formula	symmetry	case	method	Hill-averaged shear modulus GH [GPa]	modulus of elasticity (Hill average) [GPa]	elastic stiffness constant C11 [GPa]	elastic stiffness constant C12 [GPa]	elastic stiffness constant C44 [GPa]	ν_VRH	lab value
ZnSe	F-43m	on the lattice of ZnS	PET-OMat-S (machine-learned potential)	23.88	66.78	126.8	100.8	35.85	0.398	unstrained ZnSe (cubic, F-43m): Young's modulus 67.2 GPa; unstrained ZnSe (zinc blende, F-43m): Poisson's ratio 0.28